Compound & Symmetry & Case & Functional & Result \\
\hline
ordered Si$_{0.5}$Sn$_{0.5}$ & No. 186 & - & DFT (LDA) & elastic tensor component C$_{33}$ 135.8 GPa; elastic tensor component C$_{44}$ 33.62 GPa; polycrystalline Poisson's ratio ν (Hill average) 0.241; empirical Vickers hardness estimate 6.050 GPa; longitudinal sound speed in the polycrystalline material 5.060 km/s; transverse sound velocity v$_t$ of the polycrystalline aggregate 2.955 km/s \\
Pd5Cu & P-62m & - & DFT (r2SCAN) & elastic tensor component C$_{33}$ 264.7 GPa; elastic tensor component C$_{44}$ 34.96 GPa; polycrystalline Poisson's ratio ν (Hill average) 0.399; longitudinal sound speed in the polycrystalline material 4.499 km/s; transverse sound velocity v$_t$ of the polycrystalline aggregate 1.848 km/s; Debye temperature from elastic constants 255.4 K \\
SiS2 & P42/nmc & on the lattice of GeS2 & rVV10 & elastic tensor component C$_{33}$ 22.68 GPa; polycrystalline Poisson's ratio ν (Hill average) 0.200 \\
Hf1 La2 O6 Sr1 & No. 148 & - & hybrid DFT (HSE06) & elastic tensor component C$_{33}$ 153.8 GPa; elastic tensor component C$_{44}$ 46.20 GPa; polycrystalline Poisson's ratio ν (Hill average) 0.268; longitudinal sound speed in the polycrystalline material 5.105 km/s; transverse sound velocity v$_t$ of the polycrystalline aggregate 2.876 km/s; Debye temperature from elastic constants 379.4 K \\
AgCd2AlS4 & I-42m & - & hybrid DFT (HSE06) & elastic tensor component C$_{33}$ 75.16 GPa; elastic tensor component C$_{44}$ 28.43 GPa; polycrystalline Poisson's ratio ν (Hill average) 0.353; longitudinal sound speed in the polycrystalline material 4.544 km/s; transverse sound velocity v$_t$ of the polycrystalline aggregate 2.164 km/s; Debye temperature from elastic constants 253.3 K \\
Al4 Co1 Cu2 & No. 123 & - & DFT (r2SCAN) & elastic tensor component C$_{33}$ 215.8 GPa; elastic tensor component C$_{44}$ 97.18 GPa; polycrystalline Poisson's ratio ν (Hill average) 0.265; longitudinal sound speed in the polycrystalline material 6.758 km/s; transverse sound velocity v$_t$ of the polycrystalline aggregate 3.823 km/s; Debye temperature from elastic constants 530.6 K \\
Ga1 In1 Lu4 N2 & No. 187 & - & hybrid DFT (HSE06) & elastic tensor component C$_{33}$ 200.5 GPa; elastic tensor component C$_{44}$ 70.01 GPa; polycrystalline Poisson's ratio ν (Hill average) 0.221; longitudinal sound speed in the polycrystalline material 4.434 km/s; transverse sound velocity v$_t$ of the polycrystalline aggregate 2.655 km/s; Debye temperature from elastic constants 328.1 K \\
F3 In1 K1 & No. 148 & - & DFT (r2SCAN) & elastic tensor component C$_{33}$ 37.97 GPa; elastic tensor component C$_{44}$ 6.20 GPa; polycrystalline Poisson's ratio ν (Hill average) 0.389; longitudinal sound speed in the polycrystalline material 3.481 km/s; transverse sound velocity v$_t$ of the polycrystalline aggregate 1.482 km/s; Debye temperature from elastic constants 188.7 K \\
Ti2N2Se & P-3m1 & - & DFT (r2SCAN) & elastic tensor component C$_{33}$ 257.8 GPa; elastic tensor component C$_{44}$ 84.44 GPa; polycrystalline Poisson's ratio ν (Hill average) 0.300; longitudinal sound speed in the polycrystalline material 7.097 km/s; transverse sound velocity v$_t$ of the polycrystalline aggregate 3.792 km/s; Debye temperature from elastic constants 538.6 K \\
Co1 Hf6 Te2 & No. 189 & - & DFT-PBEsol & elastic tensor component C$_{33}$ 215.7 GPa; elastic tensor component C$_{44}$ 86.36 GPa; polycrystalline Poisson's ratio ν (Hill average) 0.271; longitudinal sound speed in the polycrystalline material 4.251 km/s; transverse sound velocity v$_t$ of the polycrystalline aggregate 2.384 km/s; Debye temperature from elastic constants 291.9 K \\
Ag2 Mg4 Pd1 & No. 166 & - & DFT (r2SCAN) & elastic tensor component C$_{33}$ 99.01 GPa; elastic tensor component C$_{44}$ 28.82 GPa; polycrystalline Poisson's ratio ν (Hill average) 0.302; longitudinal sound speed in the polycrystalline material 4.435 km/s; transverse sound velocity v$_t$ of the polycrystalline aggregate 2.361 km/s; Debye temperature from elastic constants 293.8 K \\
Cs2N3Cl & P4/mbm & - & DFT-PBEsol & elastic tensor component C$_{33}$ 33.95 GPa; elastic tensor component C$_{44}$ 6.47 GPa; polycrystalline Poisson's ratio ν (Hill average) 0.290; longitudinal sound speed in the polycrystalline material 2.772 km/s; transverse sound velocity v$_t$ of the polycrystalline aggregate 1.507 km/s; Debye temperature from elastic constants 170.6 K \\
Al1 Ga1 Hf1 Mg1 O6 & No. 146 & - & DFT (r2SCAN) & elastic tensor component C$_{33}$ 294.1 GPa; elastic tensor component C$_{44}$ 90.35 GPa; polycrystalline Poisson's ratio ν (Hill average) 0.287; longitudinal sound speed in the polycrystalline material 7.128 km/s; transverse sound velocity v$_t$ of the polycrystalline aggregate 3.898 km/s; Debye temperature from elastic constants 599.0 K \\
Au1 C4 Cs2 Cu1 & No. 123 & - & BEEF-vdW & elastic tensor component C$_{33}$ 259.1 GPa; elastic tensor component C$_{44}$ 1.22 GPa; polycrystalline Poisson's ratio ν (Hill average) 0.296 \\
Ag1 O2 Rb5 Te1 & No. 123 & fixed Cs$_5$AgO$_2$Te cell & DFT (r2SCAN) & elastic tensor component C$_{33}$ 25.22 GPa; elastic tensor component C$_{44}$ 6.08 GPa; polycrystalline Poisson's ratio ν (Hill average) 0.224; longitudinal sound speed in the polycrystalline material 2.467 km/s; transverse sound velocity v$_t$ of the polycrystalline aggregate 1.472 km/s; Debye temperature from elastic constants 142.4 K \\
Ba2 Ir1 Pt1 Sb2 & No. 187 & - & DFT (LDA) & elastic tensor component C$_{33}$ 79.43 GPa; elastic tensor component C$_{44}$ 28.36 GPa; polycrystalline Poisson's ratio ν (Hill average) 0.354; longitudinal sound speed in the polycrystalline material 3.470 km/s; transverse sound velocity v$_t$ of the polycrystalline aggregate 1.651 km/s; Debye temperature from elastic constants 182.5 K \\
Al4 Bi1 P3 & No. 121 & - & DFT (r2SCAN) & elastic tensor component C$_{33}$ 115.5 GPa; elastic tensor component C$_{44}$ 57.33 GPa; polycrystalline Poisson's ratio ν (Hill average) 0.257; longitudinal sound speed in the polycrystalline material 6.033 km/s; transverse sound velocity v$_t$ of the polycrystalline aggregate 3.451 km/s; Debye temperature from elastic constants 402.4 K \\
GaAl2Sb3 & P3m1 & - & optPBE-vdW & elastic tensor component C$_{33}$ 103.2 GPa; elastic tensor component C$_{44}$ 22.37 GPa; polycrystalline Poisson's ratio ν (Hill average) 0.251; empirical Vickers hardness estimate 4.220 GPa; longitudinal sound speed in the polycrystalline material 4.347 km/s; transverse sound velocity v$_t$ of the polycrystalline aggregate 2.507 km/s \\
ordered AlAs$_{0.8}$Sb$_{0.2}$ & No. 82 & - & DFT-PBEsol & elastic tensor component C$_{33}$ 101.5 GPa; elastic tensor component C$_{44}$ 47.62 GPa; polycrystalline Poisson's ratio ν (Hill average) 0.271; empirical Vickers hardness estimate 5.556 GPa; longitudinal sound speed in the polycrystalline material 5.523 km/s; transverse sound velocity v$_t$ of the polycrystalline aggregate 3.097 km/s \\
Mg1 Pt1 Zr1 & No. 189 & - & DFT-PBEsol & elastic tensor component C$_{33}$ 138.8 GPa; elastic tensor component C$_{44}$ 58.86 GPa; polycrystalline Poisson's ratio ν (Hill average) 0.380; longitudinal sound speed in the polycrystalline material 4.340 km/s; transverse sound velocity v$_t$ of the polycrystalline aggregate 1.907 km/s; Debye temperature from elastic constants 242.5 K \\
Ag1 Al2 Te4 & No. 111 & - & hybrid DFT (HSE06) & elastic tensor component C$_{33}$ 40.65 GPa; elastic tensor component C$_{44}$ 14.95 GPa; polycrystalline Poisson's ratio ν (Hill average) 0.340; longitudinal sound speed in the polycrystalline material 2.953 km/s; transverse sound velocity v$_t$ of the polycrystalline aggregate 1.455 km/s; Debye temperature from elastic constants 153.3 K \\
As2 B1 Ga1 & No. 160 & - & DFT (r2SCAN) & elastic tensor component C$_{33}$ 236.3 GPa; elastic tensor component C$_{44}$ 58.55 GPa; polycrystalline Poisson's ratio ν (Hill average) 0.212; empirical Vickers hardness estimate 10.16 GPa; longitudinal sound speed in the polycrystalline material 5.904 km/s; transverse sound velocity v$_t$ of the polycrystalline aggregate 3.570 km/s \\
B3 Rh2 & No. 194 & - & DFT-PBEsol & elastic tensor component C$_{33}$ 592.6 GPa; elastic tensor component C$_{44}$ 132.8 GPa; polycrystalline Poisson's ratio ν (Hill average) 0.353; longitudinal sound speed in the polycrystalline material 6.950 km/s; transverse sound velocity v$_t$ of the polycrystalline aggregate 3.317 km/s; Debye temperature from elastic constants 522.6 K \\
Hf1 O3 Zn1 & No. 148 & - & DFT-PBEsol & elastic tensor component C$_{33}$ 223.1 GPa; elastic tensor component C$_{44}$ 26.83 GPa; polycrystalline Poisson's ratio ν (Hill average) 0.389; longitudinal sound speed in the polycrystalline material 5.156 km/s; transverse sound velocity v$_t$ of the polycrystalline aggregate 2.199 km/s; Debye temperature from elastic constants 328.6 K \\